Calculated properties

A (11$\bar{2}$0) slab of AlScO$_3$ in #161 (thickness t = 7.5 Å) was studied in PBE (remark: doubtful: it includes the strain energy of another functional's geometry), where its surface energy γ equals 1.45 J/m2.

The (110) surface of Cu in Fm-3m (8.8 Å film) was studied in EAM (force field), where its surface energy γ equals 1.48 J/m2. Measurements on Cu (Fm-3m) find a mean surface energy of 1.72 J/m² (at melting point).

Within PBEsol, a (10$\bar{1}$0) slab of NiAs-type VP (thickness t = 8.0 Å) is found to have a surface energy γ of 1.90 J/m2.

Within AM05, the (11-20) surface of SrMgSeTe in R3m (6.5 Å film) is found to have a surface energy γ of 0.56 J/m2.

A (110) slab of ordered Ga$_{0.5}$Al$_{0.5}$N in #123 (thickness t = 4.1 Å) was studied in PBE (remark: doubtful: it includes the strain energy of another functional's geometry), where its surface energy γ equals 0.92 J/m2.

Within PBEsol, the (100) surface of Sn2SSe in Pmn21 (4.1 Å film) (remark: doubtful: it includes the strain energy of another functional's geometry) is found to have a surface energy γ of 0.31 J/m2.

Within PBEsol, a (11$\bar{2}$0) slab of Si$_2$CGe in #160 (thickness t = 8.4 Å) is found to have a surface energy γ of 0.63 J/m2.

A (11$\bar{2}$0) slab of Al$_4$CuRu in #166 (thickness t = 4.1 Å) was studied in revPBE (remark: doubtful: it includes the strain energy of another functional's geometry), where its surface energy γ equals 1.35 J/m2.

Within PBE, a (100) slab of FeNi in #12 (thickness t = 4.1 Å) is found to have a surface energy γ of 1.95 J/m2.

A (010) slab of Ta$_2$O$_5$ in #65 (thickness t = 6.6 Å) was studied in MACE-MPA-0 (machine-learned potential), where its surface energy γ equals 0.70 J/m2.

A (100) slab of ordered Cd$_{0.2}$Zn$_{0.8}$Se in #119 (thickness t = 6.1 Å) was studied in CHGNet 0.3.0 (machine-learned potential), where its surface energy γ equals 0.23 J/m2.

Within PBEsol, the (100) surface of Ag3PS4 in Pmn21 (7.5 Å film) is found to have a surface energy γ of 0.30 J/m2.